With DFT-r2SCAN, we obtain for a SnTe3(100) slab (space group #129) (slab thickness = 11.0 Å) an avg. NN distance r_NN of 2.963 Å, a film thickness measured between the outermost atomic centers of 8.901 Å and a separation of the closest pair of atoms of 2.908 Å.

With DFT-PBEsol, we obtain for the (10-10) surface of Pd2NiAu (space group R-3m) (5.6 Å film) a magnetic moment of 0.36 μB per atom.